{"formula": "C49 hafnium disilicide", "sg": "Cmcm, orthorhombic", "case": "(131) face", "xc": "r2SCAN", "E_surf [J m⁻²]": 1.60}
{"formula": "ZrPdAu2", "sg": "Pmmn, orthorhombic", "xc": "r2SCAN", "G [GPa]": 48, "Young's modulus (Y) [GPa]": 131}
{"formula": "Li2Al3AsS4", "sg": "P1, triclinic", "xc": "r2SCAN", "density [g cm⁻³]": 2.43, "cohesive energy E_c [eV atom⁻¹]": 4.12}
{"formula": "LiAlSiTe2Se2", "sg": "C2, monoclinic", "xc": "HSE06", "calculated direct band gap [eV]": 2.77, "calculated fundamental gap including spin–orbit effects [eV]": 2.59}
{"formula": "RbNaDy2O4", "sg": "P63/mmc, hexagonal", "xc": "PBEsol", "hydrogenic donor binding energy [meV]": 40.8, "donor Bohr radius [Å]": 11.8, "effective static dielectric constant seen by a point charge": 14.9}
{"formula": "antifluorite dirubidium oxide", "sg": "Fm-3m, cubic", "xc": "r2SCAN+rVV10", "density [g cm⁻³]": 4.14, "formation energy with respect to competing phases [meV/atom]": -153, "cohesive energy E_c [eV atom⁻¹]": 2.63, "experiment": "density 4.05 g/cm³ (fluorite, X-ray), cohesive energy 2.56 eV per atom (atomization enthalpy at 298 K, from measured heats, thermochemical cycle)"}
{"formula": "CePt8", "sg": "P-31m, trigonal", "xc": "r2SCAN", "cell volume per atom [Å³ per atom]": 16.4}
{"formula": "Ge2MoO6", "sg": "C2/m, monoclinic", "xc": "r2SCAN+rVV10", "bulk modulus B [GPa]": 255}
{"formula": "BaAuSi", "sg": "P63/mmc, hexagonal", "xc": "r2SCAN", "magnetization M [μ_B/atom]": 0.00}
{"formula": "Nb5Te", "sg": "Cmmm, orthorhombic", "case": "(010) face", "xc": "r2SCAN", "non-dissociative H2O adsorption energy with the r2SCAN functional [eV]": -0.69}
{"formula": "CaPbS2", "sg": "I41/amd, tetragonal", "case": "(001) face", "xc": "r2SCAN+rVV10", "E_surf [J m⁻²]": 0.51}
{"formula": "CsScW2O8", "sg": "P-3m1, trigonal", "xc": "r2SCAN", "cell volume per atom [Å³ per atom]": 20.0}
{"formula": "NaMgZnBeScSe5", "sg": "Pm, monoclinic", "xc": "r2SCAN", "E_f [eV atom⁻¹]": -1.34}
{"formula": "Zr15Ag2Hg2Sb", "sg": "P42/m", "case": "(111) surface", "xc": "r2SCAN+rVV10", "E_surf [J m⁻²]": 2.03}
{"formula": "BaPb2TeSe2", "sg": "P-3m1, trigonal", "xc": "r2SCAN+rVV10", "G [GPa]": 25, "Young's modulus (Y) [GPa]": 63}
{"formula": "CsSnAsTe", "sg": "Pmn21, orthorhombic", "xc": "r2SCAN+rVV10", "density [g cm⁻³]": 4.82, "formation energy with respect to competing phases [meV/atom]": 128, "cohesive energy E_c [eV atom⁻¹]": 2.96}